{"formula": "Ag5 Pd4", "sg": "C2/m, monoclinic", "case": "Pt substituting for Pd (PtPd) (next to 8 Ag and 4 Pd), substituted fraction x = 1/16", "xc": "SG4", "remark": "doubtful: it includes the strain energy of another functional's geometry", "substitutional energy [eV]": 0.20}
{"formula": "Sr2CaInN", "sg": "P4/mmm", "case": "Ba substituting for Sr, 1 in 12", "xc": "PBEsol", "substitutional energy [eV]": 0.30}
{"formula": "Au3 In3 Sn1", "sg": "R-3, rhombohedral", "xc": "r²SCAN", "lattice constant a [Å]": 8.214, "unit-cell edge length c [Å]": 17.39, "theoretical density [g/cm³]": 10.34, "mean NN distance [Å]": 2.784, "min. internuclear distance [Å]": 2.772}
{"formula": "La1 Si2 Sr1 Zn2 (11-20)", "sg": "P-3m1, trigonal", "case": "4.2 Å thin film", "xc": "PBEsol", "workfunction [eV]": 3.18}
{"formula": "C8 Nb1 Ta6 W1", "sg": "Immm, orthorhombic", "case": "neutral vacancy on the Ta sublattice (VTa) (site 3 of 3), 32 atoms per supercell", "xc": "LDA", "DOS near E_F (about ±0.4 eV) [states/eV per atom]": 0.329}
{"formula": "wurtzite ZnTe", "case": "Fe substituting for Zn (FeZn), substituted fraction x = 1/18", "xc": "r2SCAN+rVV10", "remark": "doubtful: the run may have ended in a false, metastable or unconverged electronic or spin state", "substitutional energy [eV]": 1.51}
{"formula": "Sc3Ir2Sn", "sg": "P4/mmm", "case": "(110) surface, 8.8 Å film", "xc": "HSE06", "DOS near E_F (about ±0.2 eV) [states/eV per atom]": 0.516}
{"formula": "Al1 As4 Ga1 Mg1 Sn1", "sg": "I-4, tetragonal", "xc": "mTASK", "average electron effective mass [m0]": 0.15}
{"formula": "Nb2 S7 Se3 Sn3", "sg": "Cm, monoclinic", "case": "sheet, 2 ML", "xc": "rVV10", "remark": "doubtful", "ionization potential [eV]": 5.85}
{"formula": "Ca1 Co1 P2 Rh1", "sg": "I-4m2, tetragonal", "case": "neutral Co antisite on the Rh site (CoRh), relative to the pure elements, supercell of 25 atoms", "xc": "HSE06", "remark": "doubtful: it includes the strain energy of another functional's geometry", "formation energy [eV]": 1.00}
{"formula": "Au5 O2 Rb7", "sg": "Immm, orthorhombic", "case": "neutral vacancy on the Au sublattice (VAu) (10-fold site), relative to the pure elements, supercell of 28 atoms", "xc": "PBEsol", "remark": "doubtful: a label or description may not fit the structure that was computed", "formation energy [eV]": 0.70}
{"formula": "Heusler HfNi2Al (110)", "case": "10.6 Å thin film", "xc": "HSE06", "remark": "doubtful: it includes the strain energy of another functional's geometry", "surface energy [J m-2]": 1.80}
{"formula": "ordered Sn0.25Ge0.75", "sg": "P-6m2, hexagonal", "case": "P substituting for Ge (PGe) (site 4 of 6), substituted fraction x = 1/36", "xc": "r²SCAN", "computed energy of the lowest unoccupied state relative to the highest occupied state [eV]": 0.000}
{"formula": "La2Pd6B", "sg": "R-3m", "case": "Al substituting for B, 1 in 4", "xc": "WC", "DOS near E_F (about ±0.4 eV) [states/eV per atom]": 0.340}
{"formula": "In7P3As4", "sg": "Imm2", "case": "neutral P-on-As antisite (site 2 of 2), 28-atom cell, from the pure elements", "xc": "r²SCAN", "formation energy [eV]": 0.04}
{"formula": "Mg3 Pd1", "case": "(11-20) film, about 12 Å thick, with lithium in place of the outermost magnesium", "xc": "r²SCAN", "workfunction [eV]": 3.19}